Computed values

Calculations on Tl2MnCoCl6 in P-3m1, #164 with PBE yield a volumetric mass density of 4.640 g/cc, a mean nearest-neighbour distance of 2.645 angstrom, a length of lattice vector a of 7.101 angstrom, a c of 6.026 angstrom and a mean bond length between the Cl site and its 2 nearest neighbours of 2.478 angstrom.
With PBEsol, we obtain for Pb3LaTa3O12 in R3m, #160 a volumetric mass density of 9.943 g/cc, a mean nearest-neighbour distance of 2.062 angstrom, a length of lattice vector a of 5.657 angstrom, a c of 27.04 angstrom and a mean bond length between the Pb site and its 12 nearest neighbours of 2.823 angstrom.
With PBE, we obtain for Cd3PBi in Cmme, #67 a volumetric mass density of 6.976 g/cc, a mean nearest-neighbour distance of 2.749 angstrom, a length of lattice vector a of 7.859 angstrom, a lattice parameter b of 10.76 angstrom, a c of 6.498 angstrom and a mean bond length between the Bi site and its 6 nearest neighbours of 3.160 angstrom.
With PBEsol, we obtain for gadolinium oxyselenide in P-3m1, #164 a volumetric mass density of 8.056 g/cc, a mean nearest-neighbour distance of 2.431 angstrom, a length of lattice vector a of 3.854 angstrom, a c of 6.818 angstrom and a mean bond length between the Gd site and its 4 nearest neighbours of 2.298 angstrom. Experiment gives it a = 3.873, c = 6.854 Å (hexagonal La2O3 type).